Simulation summary

## α-cristobalite SiO2(101) slab with single (Q3) silanols at a coverage of 4.9 nm⁻², surface O atom (bonded to Si, and to Co of the adsorbate; 0.3 Å below the adsorbate-free surface's top heavy atom) beside the adsorbed product of the step O-Co(C5H5)* + H2O2 → O-Co(OOH)* + CpH (earlier: CoCp2 binds at O-H and loses Cp as CpH), coverage 0.61 per nm²
r2SCAN+rVV10 results
remark: the product may have lower forms
interatomic distance between bonded O and Si atoms: 1.59 Å
surface–adsorbate O–Co bond length: 1.82 Å

## 4H-SiC in P63mc, C on Si's site next to N on C's site, 4H polytype, charge 0, Cs symmetry, atom: the defect's N, with 3 Si as neighbours
r2SCAN results
Einstein wavenumber ν̃_E in the stiffest direction with the remaining atoms held fixed: 767 cm-1
Einstein-oscillator wavenumber ν̃_E for one atom vibrating along its second-stiffest axis in an otherwise rigid lattice: 756 cm-1
ν̃_E (softest axis, all other atoms fixed): 457 cm-1

## Ga-doped BaZrO3 perovskite with 1 Ga on Zr sites and 1 interstitial hydrogen per 8 f.u., lowest arrangement found, stress-free, space group P1, pseudocubic axes a ≤ b ≤ c, single domain at 0 K and fixed strain
LDA results
remark: the same calculation in r2SCAN+rVV10 missed its lab check; a very soft mode makes the permittivity uncertain along one axis
min. principal dielectric constant (static): 40.3
intermediate principal value of the static permittivity tensor: 40.6
largest principal zero-frequency dielectric constant: 50.1

## a-In-Zn-O (cation ratio In:Zn = 1:1), Zn atom (bonded to 4 O and 1 H; to 4 O without the defect; 2.19 Å from the defect) at interstitial H (charge -1; as H on metal; nearest metals Zn at 1.6 Å, In at 1.9 Å, Zn at 2.2 Å, In at 3.2 Å and In at 3.2 Å)
r2SCAN results
remark: such values missed their lab check; a learned potential made the glass; usually not the lowest form at this charge
⁶⁷Zn quadrupolar coupling constant C_Q: -14.1 MHz
electric-field-gradient (EFG) asymmetry η: 0.69

## gaseous Ru(MeCp)H, name: hydrido(methylcyclopentadienyl)ruthenium
G0W0@ωB97X-D3(BJ)//ωB97X-D3(BJ) results
remark: not checked against measurements
ionization energy of occupied level 13, counted from the highest, degenerate levels grouped: 17.1 eV
ionization energy of occupied level 14, counted from the highest, degenerate levels grouped: 18.0 eV
ionization energy of occupied level 15, counted from the highest, degenerate levels grouped: 18.3 eV
ionization energy of occupied level 16, counted from the highest, degenerate levels grouped: 21.7 eV
ionization energy of occupied level 17, counted from the highest, degenerate levels grouped: 22.8 eV
ionization energy of occupied level 18, counted from the highest, degenerate levels grouped: 24.1 eV

## wurtzite Al0.75Sc0.25N doped with Hf (6.25% of cation sites), charge-compensated by cation vacancies (2.08% of cation sites), (0001) film at -3% biaxial strain, one quasi-random Al32Sc12Hf3N48 cell, uniform polarization reversal through the layered hexagonal structure
PBEsol results
remark: not checked against measurements
barrier height for polarization switching: 344.1 meV per formula unit
energy of the switched state relative to the initial state, with the dopant sites unchanged: 9.0 meV per formula unit
half the switched polarization along c: 118.7 μC/cm²

## diamond cubic silicon in No. 227, Au_Si–Na_i, charge +1, spin 1/2, about Cs symmetry, nucleus: Si with 4 Si at 2.35 to 2.36 Å, 3.77 Å from the atom with the most spin, mean of 2 alike
r2SCAN on HSE06 geometries results
remark: the ground state is unsure; the isotropic part lacks core polarization
Si-29 contact hyperfine constant: -19.1 MHz
anisotropic ²⁹Si hyperfine constant b (A∥ = a + 2b): -4.55 MHz

## a-Ga-Zn-O (cation ratio Ga:Zn = 2:1), O atom (of a hydroxyl; neighbours Ga at 1.90 Å (which has 4 O), Ga at 1.93 Å (4 O); H at 1.000 Å; 1.0 Å from the defect) at interstitial H (charge +1; as a hydroxyl; nearest metals Ga at 2.4 Å, Zn at 2.5 Å, Ga at 2.5 Å, Ga at 2.6 Å and Zn at 3.3 Å), 1 eV broadening, energy scale calibrated to ZnO's measured peak
r2SCAN with a full core hole results
remark: not checked against measurements; a learned potential made the glass
peak absorption cross section at the oxygen K edge (1st peak out of 2): 1.13 Mb
absolute height of the 2nd of 2 peaks in the oxygen K-edge absorption spectrum: 1.47 Mb

## monolayer PtS2 on a polar monolayer of CuBiP2S6, √3×√3 on 1×1 cells, rotated by 30°, the polar layer strained to fit, the polar layer's dipole towards PtS2, which lies on its side with the Cu
HSE06 on r2SCAN+rVV10 geometries results
remark: not checked against measurements
calculated band-gap energy: 2.00 eV

## zinc-blende ZnS(110) surface with one H2S for every top-layer Zn, a third of them dissociated into SH and H, Si atom (in SiH3; bonded to 3 H, and to S of the surface) of the adsorbed product of the step S-H* + SiH3(NiPr2) → S-SiH3* + HNiPr2, coverage 0.82 per nm²
r2SCAN+rVV10 results
remark: the surface is metastable, as it has a lower form; the product may have lower forms
d_min(Si–H): 1.48 Å
d_max(Si–H): 1.49 Å
distance from adsorbate Si to the bonded surface S atom: 2.12 Å
z coordinate relative to the highest non-hydrogen atom of the slab without adsorbate: 1.4 Å

## α-Ga2O3 in R-3c, C on O's site, with the pure elements as reservoirs
HSE06 results
remark: not checked against measurements
defect formation energy E^f for a mid-gap Fermi level: 6.33 eV
equilibrium charge state for a mid-gap Fermi level: 4 e
charge-state +4 formation energy (E_F at the VB maximum): -2.95 eV
charge-state +2 formation energy (E_F at the VB maximum): 2.27 eV
charge-state -1 formation energy (E_F at the VB maximum): 11.09 eV
charge-state -2 formation energy (E_F at the VB maximum): 14.95 eV

## NbSi2 in P6222, interstitial Sn
RPBE on r2SCAN geometries results
remark: not checked against measurements; it pushes an atom of Si off its site
E_sol(Sn) vs. bulk Sn: 4.47 eV